clean 2×1-reconstructed Si(001), reaction GeH3C4H9(g) → GeH2C4H9* + H* (dissociative adsorption) at neighbouring atoms of two dimers in one row (bare Si and bare Si), 2.36 nm² supercell by r2SCAN+rVV10 → zero-point vibrational energy (ZPVE) correction to the barrier from the adsorbed state -0.05 eV, ΔZPE (separated reactants → transition state) -0.06 eV, zero-point vibrational energy (ZPVE) correction to the adsorption energy prior to reaction -0.01 eV
otherwise clean Ge(001)-2×1, reaction Al(CH3)2* → AlCH3* + CH3* (decomposition of an adsorbed fragment; the group's CH3 moves to a surface Ge atom that is three or more bonds from its site, and its Al atom bonds to a surface Ge atom that is two bonds from its site) at the two atoms of one dimer (Ge-Al(CH3)2 and Ge-CH3), 2.56 nm² cell by r2SCAN+rVV10 → zero-point energy correction to the activation energy 0.01 eV
α-quartz SiO₂(101̄0) with 7.6 vicinal silanols per nm², etch step (*O)2SiF2 + HF(g) → (*O)SiF3 + *OH (HF breaking the Si-O back bond, with a neighbouring group of the surface as the proton's relay; once the site has reacted with 1 HF), 1.31 nm² surface cell by r2SCAN+rVV10 → zero-point contribution to the activation barrier measured from the adsorbed reactant -0.01 eV, ΔZPE (separated reactants → TS) 0.07 eV, zero-point contribution to the adsorption energy of the reactant 0.08 eV, change in zero-point energy from the separated reactants to the product 0.09 eV